Computed values

Calculations on LaPt5 [P6/mmm] with PBEsol yield an energy of formation of -0.73 eV/atom.
With LDA, we obtain for orthorhombic KO₆Sn₂Y [Amm2, orthorhombic] (input geometry with Cm symmetry) (remark: doubtful: it includes the strain energy of another functional's geometry) an energy relative to the Amm2 structure of 0.01 meV/atom.